Calculated properties

1. Ga2 Na1 Pt4 in No. 136: r²SCAN net spin moment 0.0 μB/atom
2. Co1 Ta3 Te1 in No. 129: r²SCAN+rVV10 (remark: the magnetic order is undecided) net spin moment 0.4 μB/atom
3. Al1 Ir2 V1 in No. 225: PBE net spin moment 0.5 μB/atom
4. Br1 F1 Hg4 O2 in No. 2: r²SCAN+D4 net spin moment 0.0 μB/atom
5. Ag2 Se3 Zr1 in No. 12: r²SCAN+rVV10 net spin moment 0.0 μB/atom
6. As3 Cr3 Cs1 in No. 11: r²SCAN net spin moment 0.3 μB/atom
7. Be1 Ni3 Sc3 Si2 in No. 189: r²SCAN net spin moment 0.0 μB/atom
8. Tl4HgTe3 in Ibam: r²SCAN+rVV10 net spin moment 0.0 μB/atom